CoNiAl2 (P4/mmm), +1.2% biaxial strain in the (100) plane; PET-OMAD-S (machine-learned potential); volume: 11.6 Å³ per atom
Ge3SnTe4 (Cm, no. 8), +2.4% biaxial strain in the (001) plane; DFT (PBEsol); volume: 28.0 Å³ per atom